Relaxed structures from a DFT study of a free-standing 0.93 nm diameter [100] nanowire of ZrSi2 (Cmcm); 15 atoms per repeat

They can include metastable forms, forms that only their symmetry keeps from distorting, and reference structures, such as a clean host or a free molecule. Many lattices were held, and may come from another functional.

A wire (10 Si and 5 Zr atoms), relaxed in PBEsol:
15
Lattice="3.689 0 0 0 19.8 0 0 -9.9 17.1473" pbc="T F F"
Si 1.844 4.95 6.084
Si 0 3.228 6.154
Si 0 6.671 6.154
Si 1.844 1.805 6.639
Si 1.844 8.095 6.639
Zr 0 1.234 8.442
Zr 0 4.95 8.388
Zr 0 8.666 8.442
Si 1.845 3.076 8.995
Si 1.845 6.825 8.996
Si 1.844 1.148 10.453
Si 1.844 8.752 10.453
Si 1.844 4.95 10.724
Zr 0 3.02 11.02
Zr 0 6.88 11.02

A wire (10 Si and 5 Zr atoms), relaxed in r2SCAN:
15
Lattice="3.689 0 0 0 19.8 0 0 -9.9 17.1473" pbc="T F F"
Si 0 3.203 5.97
Si 1.845 4.95 5.956
Si 0 6.697 5.97
Si 1.844 1.907 6.668
Si 1.844 7.993 6.669
Zr 0 4.95 8.248
Zr 3.688 1.257 8.468
Zr 3.688 8.643 8.468
Si 1.845 3.122 9.072
Si 1.845 6.779 9.072
Si 1.845 1.185 10.477
Si 1.845 8.715 10.477
Si 1.844 4.95 10.878
Zr 0 3.071 11.106
Zr 0 6.828 11.106

A wire (10 Si and 5 Zr atoms, net moment 1 μB), relaxed in r2SCAN:
15
Lattice="3.689 0 0 0 19.8 0 0 -9.9 17.1473" pbc="T F F"
Si 3.688 3.206 6.029
Si 1.844 4.95 5.993
Si 3.688 6.694 6.03
Si 1.844 1.865 6.654
Si 1.844 8.035 6.654
Zr 0.001 4.95 8.302
Zr 0 1.235 8.463
Zr 0 8.665 8.464
Si 1.845 3.092 9.048
Si 1.845 6.808 9.048
Si 1.845 1.164 10.477
Si 1.845 8.736 10.478
Si 1.845 4.95 10.803
Zr 0 3.049 11.081
Zr 0 6.851 11.081
